| crystal | space group | functional | result |
|---|---|---|---|
| SrIrIn5 | P4/mmm | DFT-r2SCAN | orbital-resolved DOS at EF for Sr 4d (eV⁻¹ per Sr atom) 0.34; orbital-resolved DOS at EF for Ir 5d (eV⁻¹ per Ir atom) 0.33; orbital-resolved DOS at EF for In 5s (eV⁻¹ per In atom) 0.036; orbital-resolved DOS at EF for In 5p (eV⁻¹ per In atom) 0.23 |
| AgNbTe2 | Cm | r2SCAN+rVV10 | orbital-resolved DOS at EF for Ag 4d (eV⁻¹ per Ag atom) 0.011; orbital-resolved DOS at EF for Nb 4d (eV⁻¹ per Nb atom) 0.53; orbital-resolved DOS at EF for Te 5s (eV⁻¹ per Te atom) 0.006; orbital-resolved DOS at EF for Te 5p (eV⁻¹ per Te atom) 0.15 |
| SbTe3 | P4/mmm | r2SCAN+rVV10 | orbital-resolved DOS at EF for Sb 5s (eV⁻¹ per Sb atom) 0.024; orbital-resolved DOS at EF for Sb 5p (eV⁻¹ per Sb atom) 0.82; orbital-resolved DOS at EF for Te 5s (eV⁻¹ per Te atom) 0.041; orbital-resolved DOS at EF for Te 5p (eV⁻¹ per Te atom) 0.41 |
| Rb3TlNp2Te6 | C2/m | r2SCAN+rVV10 | orbital-resolved DOS at EF for Tl 6s (eV⁻¹ per Tl atom) 0.46; orbital-resolved DOS at EF for Tl 6p (eV⁻¹ per Tl atom) 0.012; orbital-resolved DOS at EF for Np 6d (eV⁻¹ per Np atom) 0.12; orbital-resolved DOS at EF for Np 5f (eV⁻¹ per Np atom) 0.33; orbital-resolved DOS at EF for Te 5s (eV⁻¹ per Te atom) 0.005; orbital-resolved DOS at EF for Te 5p (eV⁻¹ per Te atom) 0.26 |
| Ca19Ag8N7 | Fm-3m | DFT-r2SCAN | orbital-resolved DOS at EF for Ca 3d (eV⁻¹ per Ca atom) 0.41; orbital-resolved DOS at EF for Ag 4d (eV⁻¹ per Ag atom) 0.032; orbital-resolved DOS at EF for N 2p (eV⁻¹ per N atom) 0.16 |
| SrMnAl9 | P63/mmc | DFT-r2SCAN | orbital-resolved DOS at EF for Sr 4d (eV⁻¹ per Sr atom) 0.17; orbital-resolved DOS at EF for Mn 3d (eV⁻¹ per Mn atom) 0.83; orbital-resolved DOS at EF for Al 3p (eV⁻¹ per Al atom) 0.26 |
| VAl5 | P6_322 | DFT-r2SCAN | orbital-resolved DOS at EF for V 3d (eV⁻¹ per V atom) 1.43; orbital-resolved DOS at EF for Al 3p (eV⁻¹ per Al atom) 0.17 |
| LaMg10Ag2 | Fmmm | DFT-r2SCAN | orbital-resolved DOS at EF for La 5d (eV⁻¹ per La atom) 1.68; orbital-resolved DOS at EF for La 4f (eV⁻¹ per La atom) 0.098; orbital-resolved DOS at EF for Ag 4d (eV⁻¹ per Ag atom) 0.037 |